{"formula": "PbMnZrO5", "sg": "No. 137", "xc": "r2SCAN+U+rVV10", "total magnetic moment per atom [μ_B/atom]": 0.00}
{"formula": "perovskite NaSbO3", "sg": "No. 62", "xc": "r2SCAN", "mass density [g/cm^3]": 5.67, "formation energy with respect to competing phases [meV/atom]": 49, "atomisation energy per atom [eV/atom]": 4.17, "experiment": "NaSbO3 (R-3): density 4.8 g/cm³ (powder, commercial grade, about 95% pure)"}
{"formula": "LiCuO2", "sg": "No. 88", "xc": "r2SCAN+U", "ΔH_f [eV/atom]": -1.20}
{"formula": "Nb8Mn12Be3Al", "sg": "No. 10", "case": "(10-1) facet", "xc": "r2SCAN", "WF [eV]": 4.12}
{"formula": "monoclinic Y2O3", "case": "gap: HSE06, wavelength: 420, thickness: 500", "xc": "r2SCAN with independent particles and HSE06's gap, at long wavelengths", "static refractive index in the independent-particle approximation": 1.95, "Δn(ω→0) in the IPA": 0.039, "experiment": "refractive index 1.97 (B, at 589 nm)"}
{"formula": "MgVO2", "sg": "No. 12", "xc": "r2SCAN+U", "mass density [g/cm^3]": 4.59, "formation energy with respect to competing phases [meV/atom]": 8}
{"formula": "In2Se3", "sg": "Cm", "xc": "HSE06", "calculated VBM–CBM gap [eV]": 1.23, "experiment": "In2Se3 (phase not stated): band gap 1.25 eV (298 K)"}
{"formula": "Cu3PdO4", "sg": "No. 69", "xc": "r2SCAN+U", "magnetic energy difference ΔE = E_other − E_FM (lowest-energy other order) [meV per magnetic atom]": -24}